wet-etch step in which aqueous OH⁻ breaks the Ge-O bond of the GeO2 cluster model Ge(OH)F2-OGe(OH)3, 3 further explicit waters, etchant at 1 mol/L, associative path by LC-ωPBE-D3(BJ)/SMD//B3LYP-D4 (remark: this method missed its lab check; the change with temperature is unreliable) -> log10 of the pseudo-first-order Eyring rate constant per bond in s⁻¹ at 80 °C and 1 mol/L etchant 4.0
aqueous Si(OH)3-CH2SiH3 + OH⁻ reaction (Si-C bond broken, SiC or SiCO cluster model), 1 further explicit water, etchant at 1 mol/L, associative path by PBE0-D3(BJ)/SMD//B3LYP-D4 (remark: this method missed its lab check; the change with temperature is unreliable; with so few waters the separated reactants lie too high, so the etchant seems too reactive) -> log10 of the pseudo-first-order Eyring rate constant per bond in s⁻¹ at 80 °C and 1 mol/L etchant -0.8
cleavage of the Si–Si bond in the Si cluster model SiH2(OH)-Si(SiH3)3 by HF in water, 3 further explicit waters, etchant at 1 mol/L, associative path by LC-ωPBE-D3(BJ)/SMD//B3LYP-D4 (remark: this method missed its lab check; the change with temperature is unreliable) -> log10 of the pseudo-first-order Eyring rate constant per bond in s⁻¹ at 80 °C and 1 mol/L etchant 1.3
the aqueous cleavage of the Si-H bond of SiF3-H by F⁻, 3 further explicit waters, etchant at 1 mol/L, associative path by r2SCAN-D4/SMD//B3LYP-D4 (remark: this method missed its lab check; the change with temperature is unreliable) -> log10 of the pseudo-first-order Eyring rate constant per bond in s⁻¹ at 80 °C and 1 mol/L etchant 4.5
the aqueous cleavage of the Si-O bond of Si(OSi(OH)3)F2-OSi(OH)3 (a cluster model of SiO2) by HF, 3 further explicit waters, etchant at 1 mol/L, associative path by PBE0-D3(BJ)/SMD//B3LYP-D4 (remark: this method missed its lab check; the change with temperature is unreliable) -> log10 of the pseudo-first-order Eyring rate constant per bond in s⁻¹ at 80 °C and 1 mol/L etchant 5.9
aqueous cleavage of the Ge-Ge bond of Ge(GeH3)(OH)2-GeH3 (a cluster model of germanium) by water (helped by F⁻), 3 further explicit waters, etchant at 1 mol/L, direct path with no adduct by PBE0-D3(BJ)/SMD//B3LYP-D4 (remark: this method missed its lab check; the change with temperature is unreliable; ωB97M-V's barriers for Ge and SiGe are far above those from measured etch rates) -> log10 of the pseudo-first-order Eyring rate constant per bond in s⁻¹ at 80 °C and 1 mol/L etchant -5.4
the aqueous cleavage of the Si-Si bond of SiH2-SiH2 in the ring SiH2(SiH2)3 (a cluster model of amorphous silicon) by HF2⁻, 3 further explicit waters, etchant at 1 mol/L, associative path by r2SCAN-D4/SMD//B3LYP-D4 (remark: this method missed its lab check; the change with temperature is unreliable) -> log10 of the pseudo-first-order Eyring rate constant per bond in s⁻¹ at 80 °C and 1 mol/L etchant 2.9
aqueous cleavage of the Ge-Si bond of GeH-Si at a corner of a ten-atom cage cut from silicon and capped with H, as on a (111) face, with Si elsewhere (a cluster model of SiGe) by F⁻, 3 further explicit waters, etchant at 1 mol/L, direct path with no adduct by PBE0-D3(BJ)/SMD//B3LYP-D4 (remark: this method missed its lab check; the change with temperature is unreliable; ωB97M-V's barriers for Ge and SiGe are far above those from measured etch rates) -> log10 of the pseudo-first-order Eyring rate constant per bond in s⁻¹ at 80 °C and 1 mol/L etchant -15.0
H3PO4-assisted attack of water on Si(OH)3-OHf(OH)3 (a cluster representing hafnium silicate) that breaks the Si–O bond in aqueous solution, 3 further explicit waters, etchant at 1 mol/L, associative path by PBE0-D3(BJ)/SMD//B3LYP-D4 (remark: this method missed its lab check; the change with temperature is unreliable; the metal has fewer neighbors than in many solids, so may react far more easily than its film; the metal may hold too few waters; forms with a further bridge, which can be much lower, were left out) -> log10 of the pseudo-first-order Eyring rate constant per bond in s⁻¹ at 80 °C and 1 mol/L etchant -0.2, log10 of the pseudo-first-order Eyring rate constant per bond in s⁻¹ at 160 °C and 1 mol/L etchant 1.9
Si–O bond cleavage in Si(OSiH3)2(OCH3)-OSiH3 (a cluster model of SiO2) by HF together with H3O⁺ in aqueous solution, 3 further explicit waters, etchant at 1 mol/L, its parts already together, associative path by LC-ωPBE-D3(BJ)/SMD//B3LYP-D4 (remark: this method missed its lab check; the change with temperature is unreliable) -> log10(k_Eyring/s⁻¹) per bond at 80 °C with 1 mol/L pre-associated etchant 1.3
Si nitride Si-N scission by HF (Si(NH2)2(OH)-N(SiH3)2 cluster, aqueous phase), 3 further explicit waters, etchant at 1 mol/L, associative path by LC-ωPBE-D3(BJ)/SMD//B3LYP-D4 (remark: this method missed its lab check; the change with temperature is unreliable; probably overstates the barrier, as another protonated group would leave first; another path, with a much lower barrier, may be taken instead; ωB97M-V's Si-N barriers are far below those from measured etch rates) -> log10 of the pseudo-first-order Eyring rate constant per bond in s⁻¹ at 80 °C and 1 mol/L etchant 2.2
wet-etch reaction in which aqueous F⁻ breaks the Si-Si bond of silicon modeled as a Si(SiH3)2(OH)-SiH3 cluster, 4 further explicit waters, etchant at 1 mol/L, associative path by ωB97M-V/C-PCM//B3LYP-D4 (remark: this method missed its lab check; the change with temperature is unreliable) -> log10 of the pseudo-first-order Eyring rate constant per bond in s⁻¹ at 80 °C and 1 mol/L etchant 2.7
cleavage of the Si–O bond by the oxygen atom of NH2OH in a Si(OH)F2-OSiH3 cluster representing SiO2 in water, 3 further explicit waters, etchant at 1 mol/L, associative path by r2SCAN-D4/SMD//B3LYP-D4 (remark: this method missed its lab check; the change with temperature is unreliable) -> log10 of the pseudo-first-order Eyring rate constant per bond in s⁻¹ at 80 °C and 1 mol/L etchant 4.4
borosilicate glass B-O scission by H3PO4 (aqueous, cluster model B(OH)F-OSi(OH)3), 3 further explicit waters, etchant at 1 mol/L, associative path by ωB97M-V/C-PCM//B3LYP-D4 (remark: this method missed its lab check; the change with temperature is unreliable) -> log10 of the pseudo-first-order Eyring rate constant per bond in s⁻¹ at 80 °C and 1 mol/L etchant 3.9, log10 of the pseudo-first-order Eyring rate constant per bond in s⁻¹ at 160 °C and 1 mol/L etchant 3.3
water attack on SiH(OSiH3)2–OSiH3 (molecular model of hydridosilsesquioxane) in the aqueous phase with cleavage of the Si–O bond, 3 further explicit waters, in pure water, associative path by PBE0-D3(BJ)/SMD//B3LYP-D4 (remark: this method missed its lab check; the change with temperature is unreliable) -> per-bond log10 TST rate (rate in s⁻¹) in water alone at T = 80 °C -0.6, per-bond log10 TST rate (rate in s⁻¹) in water alone at T = 160 °C 0.1
aqueous cleavage of the Si-N bond of Si(NH2)3-NHSiH3 (a cluster model of silicon nitride) by H2O2 (keeping its O-O bond), 3 further explicit waters, etchant at 1 mol/L, associative path by r2SCAN-D4/SMD//B3LYP-D4 (remark: this method missed its lab check; the change with temperature is unreliable; ωB97M-V's Si-N barriers are far below those from measured etch rates) -> log10 of the pseudo-first-order Eyring rate constant per bond in s⁻¹ at 80 °C and 1 mol/L etchant 4.8
the aqueous cleavage of the Si-O bond of Si(OH)-O at a corner of the cage Si4O6, whose other corners bear H (a cluster model of SiO2) by acid hydrolysis with H3O⁺, 3 further explicit waters, etchant at 1 mol/L, associative path by LC-ωPBE-D3(BJ)/SMD//B3LYP-D4 (remark: this method missed its lab check; the change with temperature is unreliable; probably too high, as the hydronium must stay beside the bond) -> log10 of the pseudo-first-order Eyring rate constant per bond in s⁻¹ at 80 °C and 1 mol/L etchant 0.6, log10 of the pseudo-first-order Eyring rate constant per bond in s⁻¹ at 160 °C and 1 mol/L etchant 1.0
the aqueous cleavage of the Si-O bond of SiH(OH)2-OSiH3 (a cluster model of hydrogen silsesquioxane) by acid hydrolysis with H3O⁺, 3 further explicit waters, etchant at 1 mol/L, associative path by r2SCAN-D4/SMD//B3LYP-D4 (remark: this method missed its lab check; the change with temperature is unreliable; probably too high, as the hydronium must stay beside the bond) -> log10 of the pseudo-first-order Eyring rate constant per bond in s⁻¹ at 80 °C and 1 mol/L etchant -0.5, log10 of the pseudo-first-order Eyring rate constant per bond in s⁻¹ at 160 °C and 1 mol/L etchant 0.1
attack by two HF(aq) on the SiN_x model cluster Si(OH)3-NH2 with rupture of the Si–N bond, 3 further explicit waters, etchant at 1 mol/L, its parts already together, associative path by DLPNO-CCSD(T)/CBS//B3LYP-D4 plus ωB97M-V/SMD solvation (remark: this method missed its lab check; the change with temperature is unreliable; ωB97M-V's Si-N barriers are far below those from measured etch rates) -> log10(k_Eyring/s⁻¹) per bond at 80 °C with 1 mol/L pre-associated etchant 10.6
acid-mediated (H3O⁺) hydrolytic scission of the Si–O bond in aqueous Si(OH)3-OHf(OH)3 (a molecular model of hafnium silicate), 3 further explicit waters, etchant at 1 mol/L, associative path by PBE0-D3(BJ)/SMD//B3LYP-D4 (remark: this method missed its lab check; the change with temperature is unreliable; the metal has fewer neighbors than in many solids, so may react far more easily than its film; the metal may hold too few waters; forms with a further bridge, which can be much lower, were left out) -> log10 of the pseudo-first-order Eyring rate constant per bond in s⁻¹ at 80 °C and 1 mol/L etchant 1.4, log10 of the pseudo-first-order Eyring rate constant per bond in s⁻¹ at 160 °C and 1 mol/L etchant 3.4
the aqueous cleavage of the Si-O bond of SiF3-OSiH3 (a cluster model of SiO2) by NH2O⁻, 3 further explicit waters, etchant at 1 mol/L, associative path by ωB97M-V/C-PCM//B3LYP-D4 (remark: this method missed its lab check; the change with temperature is unreliable) -> log10 of the pseudo-first-order Eyring rate constant per bond in s⁻¹ at 80 °C and 1 mol/L etchant 3.8
the aqueous oxidation of the Ge-H bond of Ge(GeH3)F2-H (a cluster model of germanium) by H2O2, 3 further explicit waters, etchant at 1 mol/L, multistep oxidation by ωB97M-V/C-PCM//B3LYP-D4 (remark: this method missed its lab check; the change with temperature is unreliable; probably too high, as this functional overestimates saddles with a long O-O bond; ωB97M-V's barriers for Ge and SiGe are far above those from measured etch rates) -> log10 of the pseudo-first-order Eyring rate constant per bond in s⁻¹ at 80 °C and 1 mol/L etchant -8.8
aqueous cleavage of the Si-O bond of Si(CH3)3-OSi(OH)3 (a cluster model of a silylated oxide or low-k film) by H3PO4, 3 further explicit waters, etchant at 1 mol/L, direct path with no adduct by r2SCAN-D4/SMD//B3LYP-D4 (remark: this method missed its lab check; the change with temperature is unreliable) -> log10 of the pseudo-first-order Eyring rate constant per bond in s⁻¹ at 80 °C and 1 mol/L etchant -4.0, log10 of the pseudo-first-order Eyring rate constant per bond in s⁻¹ at 160 °C and 1 mol/L etchant -2.7
aqueous cleavage of the Si-O bond of Si(OH)2-O in the ring Si(OH)2O(Si(OH)2O)3 (a cluster model of SiO2) by H3PO4, 3 further explicit waters, etchant at 1 mol/L, associative path by LC-ωPBE-D3(BJ)/SMD//B3LYP-D4 (remark: this method missed its lab check; the change with temperature is unreliable) -> log10 of the pseudo-first-order Eyring rate constant per bond in s⁻¹ at 80 °C and 1 mol/L etchant 2.5, log10 of the pseudo-first-order Eyring rate constant per bond in s⁻¹ at 160 °C and 1 mol/L etchant 2.2